When interstitial H in amorphous InGaZnO4 of low density (5.53 g/cm³) (mean over sites) is calculated with HSE06 (relaxed in HSE06) (remark: a learned potential made the glass; not checked against measurements; the RPA puts such levels lower in energy), the transition level below conduction band (+1/-1, counting only the hydride at -1) is -0.66 eV.
We ran HSE06 on F_O in amorphous In-Ga-Zn-O (In:Ga:Zn = 3:1:1) (at an O position whose bonds to In were 2.10, 2.18, 2.23 and 2.40 Å long before the defect was created) (remark: a learned potential made the glass; not checked against measurements; one site in one model) and found that its transition level below conduction band (+1/-1) is -1.25 eV.
When H interstitial in amorphous In-Ga-Zn-O (In:Ga:Zn = 4:1:1) (S5 (174-atom structural model)) is calculated with HSE06 (remark: a learned potential made the glass; not checked against measurements; the RPA puts such levels lower in energy; corrected for the glass's own relaxation), the transition level below conduction band (+1/-1, between each charge's most stable site, counting only the hydride at -1) is -0.92 eV and the transition level below conduction band (+1/-1, between each charge's most stable site) is -0.82 eV.
When interstitial H in amorphous In-Ga oxide (In:Ga = 3:1) (180-atom sample no. 4) is calculated with r²SCAN (remark: a learned potential made the glass; not checked against measurements; the RPA puts such levels lower in energy), the transition level below conduction band (+1/-1, between each charge's most stable site, counting only the hydride at -1) is -1.29 eV.